Calculated properties

With PBEsol, we obtain for a (112̄0)-oriented surface of BaNbRhO₆ [P312] (thickness t = 5.3 Å) a largest on-site spin moment of 0.000 μ_B. Calculations on UV₂O₆ [P3̄1m] with HSE03 yield a largest on-site spin moment of 1.159 μ_B. With r²SCAN+rVV10, we obtain for CuTa₂O₆ [P1̄] (remark: not the ground state) a largest on-site spin moment of 0.705 μ_B. Calculations on a (110)-oriented surface of CuMoO₄ [Cmcm] (thickness t = 9.6 Å) with HISS (remark: doubtful: the cells may be in different spin or electronic states, so their differences needn't come from the stated change) yield a largest on-site spin moment of 0.742 μ_B.